{"compound": "K2NaPbF6", "space_group": "P21/c", "method": "HSE06", "calculated direct gap Eg^dir [eV]": 1.55, "bandgap calculated with spin–orbit coupling (SOC) [eV]": 1.31}